Computed values

We ran ωB97M-V/SMD//B3LYP-D4 with no outer waters on [VOF(OH)3]2- (solvent: water) (distorted square pyramidal, doublet) and found that its V charge in Knizia's intrinsic atomic orbital scheme is 1.43 e, its fluorine ligand partial charge from intrinsic atomic orbital analysis is -0.72 e, its mean IAO partial charge on the OH ligands is -0.63 e, its intrinsic atomic orbital (IAO) partial charge of the oxo ligand is -0.81 e, its IAO charge on the most positive H is 0.365 e and its spin population at the V center is 1.07.
When [VO(C2H6O7P2)(H2O)3]⁰(aq) (distorted octahedral, doublet, ligand bound by 2 phosphoryl O, protonated at alcohol O and phosphoryl O ×2; ligand, in any protonation state: 1-hydroxyethane-1,1-diphosphonate) is calculated with ωB97M-V/SMD//B3LYP-D4 with no outer waters, the V charge in Knizia's intrinsic atomic orbital scheme is 1.41 e, the net IAO charge of the 1-hydroxyethane-1,1-diphosphonate ligand is -1.33 e, the IAO group charge averaged over the water ligands is 0.14 e, the intrinsic atomic orbital (IAO) partial charge of the oxo ligand is -0.51 e, the IAO charge on the most positive H is 0.444 e and the spin population at the V center is 1.11.